| crystal | space group | system | functional | remark | Fermi contact term for ⁶⁹Ga [MHz] | anisotropic part (A∥ − a_iso)/2 of the ⁶⁹Ga hyperfine interaction [MHz] |
|---|---|---|---|---|---|---|
| wurtzite GaN | - | Al_{Ga}-Mn_{Ga} pair, charge 0, spin 2, about Cs symmetry, nucleus: Ga with 4 N at 1.94 to 1.95 Å, 3.2 Å from the atom with the most spin, mean of 2 alike | PBEsol on HSE06 geometries | the isotropic part lacks core polarization | 21.1 | 1.48 |
| beta-Ga2O3 | C2/m, monoclinic | N_{O}-Zn_{Ga} pair, charge +3, spin 1/2, on the Ga site with 4 O at a mean 1.84 Å and the O site with 3 Ga at a mean 1.91 Å, about Cs symmetry, nucleus: Ga with 4 O at 1.78 to 1.97 Å, 2.64 Å from the atom with the most spin, mean of 2 alike | HSE06 | the isotropic part lacks core polarization | 79.6 | 5.94 |